Computed values

Q: What does r2SCAN+rVV10 give for the reaction OH* + BuSH → SBu* + H2O (BuSH = butanethiol) on a-HfO2 (6.7 OH/nm²) (in-plane cell area 1.19 nm²) (remark: not checked against measurements; one patch of a glass that a learned potential made)?
A: The energy change of reaction from isolated reactants to adsorbed products is -1.05 eV, the energy of the separated products relative to the separated reactants is -0.07 eV and the energy required to desorb the gaseous product is 0.98 eV.